compound & symmetry & case & functional & remark & result \\
\hline
VCrMnGe & F4̄3m, no. 216 & -3.6% uniaxial strain parallel to [110] & r2SCAN & doubtful & electronic density of states near the Fermi level (within about 0.2 eV) 0.531 states/eV per atom; mean Fermi velocity ⟨v_F⟩ 2.439 10⁵ m/s; spin polarisation of the electronic states near the Fermi level -98.66 %; largest local magnetic moment (spin contribution) 1.800 μ_B; energy relative to the unstrained structure 12.45 meV atom⁻¹; longitudinal stress in uniaxial tension (+) or compression (−) -8.906 GPa \\
IrNiCuAl₂ & P3m1, no. 156 & under 3 GPa pressure & LAK & - & electronic density of states near the Fermi level (within about 0.2 eV) 0.427 states/eV per atom \\
Ba2ZnAsBi & Cmc21 & - & r2SCAN & - & electronic density of states near the Fermi level (within about 0.2 eV) 0.155 states/eV per atom \\
CaCu₂Si₂ & I4/mmm, no. 139 & - & WC & - & electronic density of states near the Fermi level (within about 0.2 eV) 0.304 states/eV per atom \\
VPd₆In & P4/mmm, no. 123 & - & r2SCAN & - & electronic density of states near the Fermi level (within about 0.2 eV) 0.618 states/eV per atom; spin polarisation of the electronic states near the Fermi level 37.88 %; Voigt–Reuss–Hill shear modulus 65.04 GPa; VRH-averaged elastic modulus E 173.1 GPa; stiffness matrix element C11 226.4 GPa; stiffness matrix element C12 150.6 GPa \\
HfZrNbSb & I4/mmm, no. 139 & - & HSE06 & - & electronic density of states near the Fermi level (within about 0.2 eV) 0.435 states/eV per atom \\
In₃As₂Sb & Immm, no. 71 & (001) biaxial strain, ε_∥ = +3%, ε_⊥ = 0 & HSE06 & - & electronic density of states near the Fermi level (within about 0.2 eV) 0.518 states/eV per atom; energy relative to the unstrained structure 18.04 meV atom⁻¹; mean in-plane stress σ_∥ (positive = tensile) 3.557 GPa \\
NiZn₂Al & P6₃/mmc, no. 194 & - & WC & - & electronic density of states near the Fermi level (within about 0.2 eV) 0.254 states/eV per atom \\
Fe6AlGe & P-6m2 & no spin & HSE06 & - & electronic density of states near the Fermi level (within about 0.2 eV) 0.713 states/eV per atom \\
MgInSnP & P4mm, no. 99 & - & HSE06 & - & electronic density of states near the Fermi level (within about 0.2 eV) 0.221 states/eV per atom; mean Fermi velocity ⟨v_F⟩ 8.042 10⁵ m/s \\
VPt₂SSe₅ & P3m1, no. 156 & at the lattice parameters of TaPt₂SSe₅ & r2SCAN+rVV10 & - & electronic density of states near the Fermi level (within about 0.2 eV) 0.320 states/eV per atom; spin polarisation of the electronic states near the Fermi level 60.70 %; largest local magnetic moment (spin contribution) 1.534 μ_B \\
Ag₅Au₂ & C2/m, no. 12 & -2% biaxial strain parallel to (100) & SCAN+rVV10 & - & electronic density of states near the Fermi level (within about 0.2 eV) 0.256 states/eV per atom \\